{"formula": "Ti2RuB2", "sg": "P4/mbm", "xc": "GGA-PBEsol", "formation energy per atom [eV atom⁻¹]": -0.94}
{"formula": "Br6 Ca1 Li2 Mg1", "sg": "No. 146", "xc": "HSE06 hybrid DFT", "formation energy per atom [eV atom⁻¹]": -1.85}
{"formula": "Cu1 Fe1 Ni1 Pd8", "sg": "No. 8", "xc": "HSE06 hybrid DFT", "remark": "doubtful: it includes the strain energy of another functional's geometry", "formation energy per atom [eV atom⁻¹]": -0.26}
{"formula": "Mg2 Rh1", "sg": "No. 139", "xc": "r2SCAN meta-GGA", "formation energy per atom [eV atom⁻¹]": -0.44}
{"formula": "Al4 Ir1 Rh2", "sg": "No. 65", "xc": "r2SCAN meta-GGA", "formation energy per atom [eV atom⁻¹]": -0.97}
{"formula": "Co1 Sc5", "sg": "No. 12", "xc": "vdW-DF2", "remark": "doubtful: it includes the strain energy of another functional's geometry", "formation energy per atom [eV atom⁻¹]": -0.14}
{"formula": "TiRh3Au5", "sg": "Imm2", "xc": "GGA-PBEsol", "formation energy per atom [eV atom⁻¹]": -0.17}
{"formula": "Ag2 Bi3 Na1 S8 Zr1", "sg": "No. 12", "xc": "mBEEF", "remark": "doubtful: it includes the strain energy of another functional's geometry", "formation energy per atom [eV atom⁻¹]": -0.68}
{"formula": "C1 N5 Ta2 W4", "sg": "No. 156", "xc": "HSE06 hybrid DFT", "remark": "doubtful: it includes the strain energy of another functional's geometry", "formation energy per atom [eV atom⁻¹]": -0.49}
{"formula": "Cs2Rb2Cd4Sb3As", "sg": "I4mm", "xc": "vdW-DF-cx", "remark": "doubtful: it includes the strain energy of another functional's geometry", "formation energy per atom [eV atom⁻¹]": -0.49}
{"formula": "Ag1 F2 H4 Sb1", "sg": "No. 139", "xc": "GGA-PBEsol", "formation energy per atom [eV atom⁻¹]": -0.42}
{"formula": "Fe1 Pd4", "sg": "No. 87", "xc": "GGA-PBEsol", "formation energy per atom [eV atom⁻¹]": -0.06}